La$_2$SeF$_4$ (P4$_2$/mnm) by r²SCAN with spin–orbit coupling → valence-band spin splitting 0.00 meV, valence-band spin-splitting constant 0.00 eV Å, CB spin splitting 0.00 meV, conduction-band spin-splitting coefficient α 0.00 eV Å
matlockite-type terbium oxychloride by DFT (r2SCAN) → number of 5d electrons per terbium atom in filled states 1.2, DOS-weighted average of E − E$_{VBM}$ over occupied Tb 5d states -2.24 eV, number of 2p electrons per oxygen atom in filled states 4.9, DOS-weighted average of E − E$_{VBM}$ over occupied O 2p states -1.45 eV, number of 3p electrons per chlorine atom in filled states 5.5, DOS-weighted average of E − E$_{VBM}$ over occupied Cl 3p states -2.01 eV
Zr4In2CO (P-3m1) by DFT (r2SCAN) → Zr–C nearest-neighbor distance 2.29 Å, Zr–O nearest-neighbor distance 2.31 Å, Zr–In nearest-neighbor distance 3.10 Å
BaIr (P6$_3$/mmc) by r²SCAN+rVV10 → average Bader volume of Ba 42.6 Å³, average Bader volume of Ir 26.6 Å³